Simulation summary

According to DD-RSH-CAM, Li(Zn) in Zn₂K₃F₇ [I4/mmm] (remark: further charges may be stable) has a trap level E_t − E_v (0/−) of 2.31 eV and a trap depth E_c − E_t (0/−) of 8.94 eV.
According to DD-RSH-CAM, V(O) in BaGe₄O₉ (barium tetragermanate) [P321] (at (x, y, z) = (0.25, 0.51, 0.33), Wyckoff 6g) (remark: further charges may be stable) has a trap level E_t − E_v (2+/0) of 4.43 eV and a trap depth E_c − E_t (2+/0) of 2.84 eV.
At the PBE0 level, La(Hf)-Sr(Hf) in HfO₂ (hafnium dioxide) [Pca2₁] (remark: the host may rearrange around La_Hf–Sr_Hf(0)) shows a trap level E_t − E_v (0/−) of 1.32 eV.
According to r2SCAN with HSE06 band edges, Ge(Zr) in ZrGeO₄ (zirconium orthogermanate) [I4₁/a] (remark: further charges may be stable) has a trap level E_t − E_v (4+/0) of 0.97 eV, a trap depth E_c − E_t (4+/0) of 4.81 eV, a trap level E_t − E_v (0/2−) of 3.72 eV and a trap depth E_c − E_t (0/2−) of 2.05 eV.
At the r2SCAN with HSE06 band edges level, V(O) in Be₂RbP₃O₁₀ [C2/c] (8f site at (0.2, 0.12, 0.6)) (remark: further charges may be stable) shows a trap level E_t − E_v (2+/0) of 2.32 eV and a trap depth E_c − E_t (2+/0) of 5.28 eV.
According to r2SCAN meta-GGA, Au(Si)-Sn(Si) in Si (elemental silicon) (remark: at or just beyond a band edge in HSE06) has a trap level E_t − E_v (2+/+) of -0.15 eV.
At the HSE06 hybrid DFT level, C(P) in AuK₅P₂ [P6₃/mmc] shows a trap level E_t − E_v (+/0) of 0.63 eV and a trap depth E_c − E_t (+/0) of 0.60 eV.
According to r2SCAN with HSE06 band edges, interstitial H in MgGeAs2 [I-42d] has a trap level E_t − E_v (+/−) of 1.04 eV and a trap depth E_c − E_t (+/−) of 0.47 eV.
According to HSE06 hybrid DFT, C on As's site in AgIn2AsS2 [I-4m2] has a trap level E_t − E_v (0/−) of 0.06 eV and a trap depth E_c − E_t (0/−) of 0.74 eV.
According to r2SCAN+rVV10 with HSE06 band edges, Znᵢ in ZnTe (zinc telluride) [P6₃mc] (remark: further charges may be stable) has a trap level E_t − E_v (2+/+) of 0.84 eV, a trap depth E_c − E_t (2+/+) of 1.48 eV, a trap level E_t − E_v (+/0) of 1.02 eV and a trap depth E_c − E_t (+/0) of 1.31 eV.
At the HSE06 hybrid DFT level, N(O) in huntite-type neodymium gallium borate (9e Wyckoff site, (x, y, z) = (0.59, 0, 0.5)) (remark: further charges may be stable; 4f levels left out) shows a trap level E_t − E_v (0/−) of 2.26 eV and a trap depth E_c − E_t (0/−) of 4.38 eV.
At the r2SCAN with HSE06 band edges level, P(Si) in chalcopyrite BeSiAs₂ shows a trap level E_t − E_v (+/0) of 1.27 eV and a trap depth E_c − E_t (+/0) of 0.39 eV.
At the r2SCAN+rVV10 with HSE06 band edges level, Sb(Sn) in SnS₂ (tin(IV) sulfide) [R3̄m] (Wyck. 3a, frac. coords. 0 0 0) shows a trap level E_t − E_v (+/0) of 1.44 eV, a trap depth E_c − E_t (+/0) of 0.83 eV, a trap level E_t − E_v (0/−) of 1.88 eV and a trap depth E_c − E_t (0/−) of 0.39 eV.
According to DD-RSH-CAM, Taᵢ in MgTa₂O₆ (magnesium ditantalate) [Pbcn] has a trap level E_t − E_v (2+/+) of 5.46 eV, a trap depth E_c − E_t (2+/+) of 1.67 eV, a trap level E_t − E_v (+/0) of 5.69 eV, a trap depth E_c − E_t (+/0) of 1.44 eV, a trap level E_t − E_v (0/−) of 5.72 eV and a trap depth E_c − E_t (0/−) of 1.42 eV.
According to HSE06 hybrid DFT, Hf(La)-V(La) in A-type lanthanum(III) oxide has a trap level E_t − E_v (+/0) of 0.71 eV, a trap depth E_c − E_t (+/0) of 4.60 eV, a trap level E_t − E_v (0/2−) of 1.68 eV, a trap depth E_c − E_t (0/2−) of 3.63 eV, a trap level E_t − E_v (2−/3−) of 5.05 eV and a trap depth E_c − E_t (2−/3−) of 0.26 eV.
According to r2SCAN with HSE06 band edges, Caᵢ in perovskite calcium zirconium sulfide [Pnma] (remark: further charges may be stable) has a trap level E_t − E_v (2+/+) of 2.01 eV, a trap depth E_c − E_t (2+/+) of 0.01 eV, a trap level E_t − E_v (+/0) of 2.02 eV and a trap depth E_c − E_t (+/0) of 0.00 eV.